First-principles data

Ca$_{2}$AsP$_{3}$N$_{8}$ (space group P1, #1) / DFT-PBEsol / E$_{f}$ -0.71 eV atom⁻¹
MgNi$_{2}$In (space group P6$_{3}$/mmc, #194) / PET-OMat-S (machine-learned potential) / E$_{f}$ -0.16 eV atom⁻¹
Sc$_{3}$RuPt$_{2}$ (space group P4/mmm, #123) / WC / E$_{f}$ -1.06 eV atom⁻¹
Rb$_{3}$K$_{3}$Te$_{2}$SSe$_{3}$ (space group R3, #146) / DFT-HSE06 / E$_{f}$ -1.00 eV atom⁻¹
LaNaOSe (space group P4/nmm, #129) / BEEF-vdW / E$_{f}$ -2.35 eV atom⁻¹
InAl3P3Sb (space group P3m1) / DFT-HSE06 / E$_{f}$ -0.46 eV atom⁻¹
Rb$_{3}$AuI$_{2}$ (space group I4/mmm, #139) / DFT-r2SCAN / E$_{f}$ -1.31 eV atom⁻¹
Cd2HfO4 (space group C2/m) / DFT-PBEsol / E$_{f}$ -2.04 eV atom⁻¹
PbHgSTe (space group Pmm2) / r²SCAN+SOC / E$_{f}$ -0.24 eV atom⁻¹
zinc-blende AlP / DFT (LDA) / E$_{f}$ -0.61 eV atom⁻¹ [expt.: formation enthalpy = -166.5 kJ/mol (single crystal, 298 K)]
Pb2IrBiO6 (space group R-3) / DFT-HSE06 / E$_{f}$ -0.80 eV atom⁻¹
BaLaRu$_{2}$Ge$_{2}$ (space group P4mm, #99) / DFT-HSE06 / E$_{f}$ -0.67 eV atom⁻¹
Pt$_{3}$Sn$_{2}$Pb (space group R32, #155) / DFT-PBEsol / E$_{f}$ -0.47 eV atom⁻¹
BaSrOsH6 (space group F-43m) / RPA@r²SCAN / E$_{f}$ -0.58 eV atom⁻¹
IrRh$_{5}$Ni$_{3}$ (space group P31m, #157) / AM05 / E$_{f}$ 0.04 eV atom⁻¹
Ga$_{7}$P$_{2}$As$_{2}$Sb$_{3}$ (space group R3m, #160) / DFT-HSE06 / E$_{f}$ -0.32 eV atom⁻¹
LiRbS (space group P4$_{2}$/mmc, #131) / DFT-r2SCAN / E$_{f}$ -0.98 eV atom⁻¹
Ti$_{4}$IrCu (space group P4/mmm, #123) / optB88-vdW / E$_{f}$ -0.42 eV atom⁻¹
ZnAl$_{4}$Si (space group I4$_{1}$/amd, #141) / DFT (LDA) (remark: doubtful: it includes the strain energy of another functional's geometry) / E$_{f}$ 0.09 eV atom⁻¹
HgCrF$_{6}$ (space group R$\bar{3}$, #148) / DFT-r2SCAN / E$_{f}$ -2.32 eV atom⁻¹
HgSiS (space group Pmn2$_{1}$, #31) / RPA@r²SCAN (remark: doubtful: it includes the strain energy of another functional's geometry) / E$_{f}$ -0.05 eV atom⁻¹
MnAlSn (space group I4mm, #107) / WC (remark: doubtful: it includes the strain energy of another functional's geometry) / E$_{f}$ 0.01 eV atom⁻¹
HfZrGe (space group P4/nmm, #129) / DFT-HSE06 / E$_{f}$ -0.65 eV atom⁻¹
ordered Cd$_{0.5}$Hg$_{0.25}$Zn$_{0.25}$Te (space group P3m1, #156) / DFT-HSE06 / E$_{f}$ -0.51 eV atom⁻¹
Pb$_{2}$C (space group I$\bar{4}$m2, #119) / DFT-PBEsol / E$_{f}$ 1.11 eV atom⁻¹
SrPdF$_{6}$ (space group R$\bar{3}$, #148) / LDA+SOC (remark: doubtful: it includes the strain energy of another functional's geometry) / E$_{f}$ -2.52 eV atom⁻¹
Si$_{2}$Te$_{5}$ (space group C2/m, #12) / DFT-r2SCAN / E$_{f}$ 0.10 eV atom⁻¹
BaAs$_{2}$P (space group C2/m, #12) / DFT-r2SCAN / E$_{f}$ -0.80 eV atom⁻¹
ordered Sc$_{0.5}$Al$_{0.5}$N (space group P4/nmm, #129) / PET-OMat-S (machine-learned potential) / E$_{f}$ -1.53 eV atom⁻¹
KZnSH (space group R$\bar{3}$m, #166) / DFT-r2SCAN / E$_{f}$ -0.81 eV atom⁻¹
WRh$_{2}$ (space group Cmcm, #63) / SevenNet-0 (machine-learned potential) / E$_{f}$ -0.34 eV atom⁻¹
IrCoSi$_{2}$ (space group Pmn2$_{1}$, #31) / DFT-r2SCAN / E$_{f}$ -0.56 eV atom⁻¹